Computed values

## amorphous InGaZnO4 generated with a cooling rate of 270 K/ps, Zn atom (with a share of the trapped electrons; neighbours O at 1.91, 1.94 and 2.07 Å; nearest metal In at 2.66 Å; 1.99 Å from the defect) at an O vacancy holding one H (charge -1; as H on metal; the missing O was bonded to 1 In and 3 Zn; nearest metals In at 1.6 Å, In at 1.8 Å, Zn at 2.0 Å, Zn at 3.6 Å and In at 3.9 Å)
r²SCAN ΔSCF results
remark: not checked against measurements; a learned potential made the glass; metals trap two of the electrons, and in HSE06 such forms are almost never as stable as charge +1; includes a lasting rearrangement of the glass; without the cell's charged background, about 0.2 eV higher per unit of positive charge
core-level Zn 2p binding-energy shift (relative to its element's mean in the defect-free film): 0.54 eV